Computed values

## tetragonal Ni2In2SnSb (space group P-4m2, #115)
MACE-MPA-0 (machine-learned potential) results
C44: 26.22 GPa
ν_H: 0.311
polycrystalline longitudinal sound velocity: 3.756 km s⁻¹
polycrystalline transverse sound velocity: 1.967 km s⁻¹
elastic Debye temperature θ_D: 239.1 K

## rhombohedral Hg2Cd3S4Se (space group R3m, #160)
GGA-PBEsol results
C44: 14.07 GPa
ν_H: 0.374
polycrystalline longitudinal sound velocity: 3.617 km s⁻¹
polycrystalline transverse sound velocity: 1.624 km s⁻¹
elastic Debye temperature θ_D: 185.0 K

## Ga7P2As2Sb3 (space group R3m)
GGA-PBEsol results
C44: 33.45 GPa
ν_H: 0.248
empirical Vickers hardness estimate: 5.728 GPa
polycrystalline longitudinal sound velocity: 4.670 km s⁻¹
polycrystalline transverse sound velocity: 2.705 km s⁻¹
elastic Debye temperature θ_D: 308.3 K

## hexagonal YRh2Ga3 (space group P6/mmm, #191)
PET-MAD-S 1.6 (machine-learned potential) results
C44: 70.55 GPa
ν_H: 0.286
polycrystalline longitudinal sound velocity: 4.977 km s⁻¹
polycrystalline transverse sound velocity: 2.723 km s⁻¹
elastic Debye temperature θ_D: 353.3 K

## tetragonal TaNbRu4Ir2 (space group I4/mmm, #139)
SevenNet-0 (machine-learned potential) results
C44: 55.63 GPa
ν_H: 0.414
polycrystalline longitudinal sound velocity: 4.929 km s⁻¹
polycrystalline transverse sound velocity: 1.892 km s⁻¹
elastic Debye temperature θ_D: 259.1 K

## BaSrAg2P2 (space group P-3m1)
PET-MAD-S 1.6 (machine-learned potential) results
C44: 32.02 GPa
ν_H: 0.231
polycrystalline longitudinal sound velocity: 4.312 km s⁻¹
polycrystalline transverse sound velocity: 2.550 km s⁻¹
elastic Debye temperature θ_D: 288.8 K

## BaSrAuAs (space group F-43m)
GGA-PBEsol results
C44: 20.18 GPa
ν_H: 0.267
polycrystalline longitudinal sound velocity: 3.268 km s⁻¹
polycrystalline transverse sound velocity: 1.843 km s⁻¹
elastic Debye temperature θ_D: 199.9 K

## In2Al2NSb3 (space group P3m1)
PET-MAD-S 1.6 (machine-learned potential) results
C44: 20.55 GPa
ν_H: 0.329
empirical Vickers hardness estimate: 3.226 GPa
polycrystalline longitudinal sound velocity: 4.057 km s⁻¹
polycrystalline transverse sound velocity: 2.046 km s⁻¹
elastic Debye temperature θ_D: 227.8 K